ordered Zn$_{0.3}$Cd$_{0.1}$Hg$_{0.6}$S$_{0.4}$Te$_{0.6}$ (Pm) / PET-OMat-S+D3(BJ) (machine-learned potential) (remark: doubtful: the cell and its end members may not have kept one structure) / energy of mixing from Cd2Hg3S2Te3 and Zn2Hg3S2Te3 in the R3m structure 10.70 meV/atom
Fe3Sn, (10-10) film, about 9 Å thick, with Pb for the outermost Sn / HSE03 / density of states within about 0.2 eV of the Fermi level 0.338 states/eV per atom / spin polarisation near the Fermi level -29.97 % / largest spin moment on one atom 3.039 μB
(100) V$_5$Al$_2$ surface (C2/m), 9.1 Å thick film / HSE06 hybrid DFT / calculated band gap 0.00 eV
TaNb$_2$CN$_2$ (P$\bar{6}$m2), Cl-for-N substitution (next to 3 Nb and 3 Ta), 1/16 substitution / r2SCAN meta-GGA (remark: doubtful: two programs disagree under PBEsol) / substitution energy 5.47 eV
(110) CaNiIn$_4$ surface (Cmcm), 12.7 Å thick film / DFT-LDA / work function 3.92 eV
ordered AlSiTe$_{0.5}$Se$_{0.5}$ (P2/m) / rev-vdW-DF2 / energy of formation -0.38 eV/atom
Hf$_3$InN$_2$ (P6$_3$/mmc), Si-for-In substitution, 1/6 substitution / HSE06 hybrid DFT / density of states within about 0.4 eV of the Fermi level 0.285 states/eV per atom
silver aluminate (AgAlO$_2$) (P6$_3$/mmc), (10$\bar{1}$0) face, 12.5 Å thick film / HSE06 hybrid DFT / surface energy 0.82 J/m2
LaFeSn$_3$ (I4mm), Co-for-Fe substitution, 1/5 substitution / OFR2 (remark: doubtful: it includes the strain energy of another functional's geometry) / substitution energy -0.63 eV
Nb$_2$Mn$_3$Ge (R$\bar{3}$m) / r2SCAN meta-GGA (remark: doubtful) / bulk modulus 142 GPa
CaNb$_2$Ru$_3$ (P4/mmm) / HSE06 hybrid DFT / bulk modulus 149 GPa
Au$_4$Ag$_5$In, slab cut parallel to the (100) plane, approximately 7 Å thick, indexed in the ordered unit cell, with Cu on the outermost Ag sites / vdW-DF-C09 / calculated band gap 0.00 eV
ZrCoCu2 (I4/mmm) / DFT-LDA / density of states within about 0.2 eV of the Fermi level 0.346 states/eV per atom / mean Fermi velocity 4.560 10⁵ m/s
Pd$_4$Ni$_2$Ge$_2$Si (Amm2), Au-for-Pd substitution (site 1 of 3), 1/16 substitution / r2SCAN meta-GGA / density of states within about 0.4 eV of the Fermi level 0.234 states/eV per atom
Na2ScAgF6 (R3), O substituting for F (4-fold site), 1 in 24 / GGA-PBEsol / substitution energy 3.24 eV
SrRu$_2$GeP (I4mm) / HSE06 hybrid DFT / density of states within about 0.4 eV of the Fermi level 0.330 states/eV per atom